* rhombohedral Pt3PdSb8 (space group R-3): PBE ΔE_f -0.44 eV/atom
* HfTaSn2S8 (space group P2/m): rev-vdW-DF2 (remark: doubtful: it includes the strain energy of another functional's geometry) ΔE_f -0.94 eV/atom